DFT results

Si2H6 adsorbed at the bare (001) face of monoclinic HfO2, adsorbed without dissociation, 0.95/nm²
functional: rev-vdW-DF2//r2SCAN+rVV10
remark: not checked against measurements; the surface is metastable, as it has a lower form; at best metastable, as a reacted form is lower in r2SCAN+rVV10; a bond of the surface opens
adsorption energy (negative if bound): -1.32 eV

N2 adsorbate on Ir(111) precovered with ethylcyclopentadienyl at an areal density of 1.9 nm⁻², A = 1.61 nm²
functional: RPBE//rev-vdW-DF2
remark: the same calculation in rev-vdW-DF2 missed its lab check on clean surfaces
adsorption energy E_ads (negative = bound): 0.23 eV

N2H4 on CH2CHCH2-precovered Rh(211) (2.8 CH2CHCH2/nm²), A = 1.07 nm²
functional: optB88-vdW//rev-vdW-DF2
remark: the same calculation in rev-vdW-DF2 missed its lab check on clean surfaces
adsorption energy E_ads (negative = bound): -1.28 eV
ΔE_ads relative to the clean surface (positive = weaker adsorption): 0.47 eV